We ran TASK on r²SCAN geometries on 3C-SiC (F-43m) with Tl on 1.56% of the C sites (7.6×10²⁰ cm⁻³) (periodic array of neutral dopants, at the undoped r2SCAN lattice, no spin-orbit coupling) (remark: not checked against measurements) and found that its calculated mean energy of the second-lowest majority-spin impurity band in the gap (above the valence band edge) is 1.67 eV, its calculated bottom of the second-lowest majority-spin impurity band in the gap (above the valence band edge) is 1.48 eV, its calculated top of the second-lowest majority-spin impurity band in the gap (above the valence band edge) is 1.86 eV, its filling of the second-lowest majority-spin impurity band in the gap is 100 %, its share on Tl of the second-lowest majority-spin impurity band in the gap is 31 % and its share on Tl's neighbors of the second-lowest majority-spin impurity band in the gap is 23 %.